ordered PdGeS₂Te₀.₅Se₀.₅ (Cm, monoclinic) by rev-vdW-DF2 -> formation energy -0.35 eV per atom
HfTiZnGa (I-4m2), neutral Zn-on-Ti antisite, 32-atom cell by hybrid DFT (HSE06) -> density of states within about 0.4 eV of the Fermi level 0.515 states/eV per atom
CoNi₅ (Cmmm, orthorhombic) by DFT (PBEsol) (remark: without LO-TO splitting) -> highest zone-center phonon frequency 299 cm⁻¹
Al₄AsGa₁₂N₁₃P₂ (P3m1, trigonal), far pair by TM -> density of states within about 0.4 eV of the Fermi level 0.038 states/eV per atom
CoCuLaP₂(100) surface (I-4m2, tetragonal), 5.9 Å film by hybrid DFT (HSE06) (remark: doubtful: it includes the strain energy of another functional's geometry) -> surface energy 1.07 J/m²
rocksalt NY, La-for-Y substitution, 1 in 27 by hybrid DFT (HSE06) -> substitution energy 1.45 eV
Ti3Nb3GeSi2 (P-62m) by r2SCAN+D3(BJ) -> formation energy -0.72 eV per atom
As₂Ga₅N₂P(11-20) surface (R3m, rhombohedral), 3.6 Å film by HSEsol -> ionization potential 6.12 eV
scheelite LuO₄V, Dy-for-Lu substitution, 25% Dy by MVS -> net spin moment of the cell 5 μB, largest spin moment on one atom 5.135 μB
Ga₄MnTi (P4/mmm, tetragonal), Nb-for-Ti substitution, 1 in 4 by DFT (r2SCAN) -> lattice constant a 4.386 Å, lattice constant c 5.345 Å, mean distance from the doped site to its 10 nearest neighbours 2.644 Å, change in volume per atom 0.902 %
Co₄FeNi(11-20) surface (P3m1, trigonal), 4.9 Å film by DFT (PBEsol) -> calculated band gap 0.00 eV
Sc3Ru2Al (P4/mmm), (101) surface, 12.3 Å film by DFT (PBEsol) -> work function 3.80 eV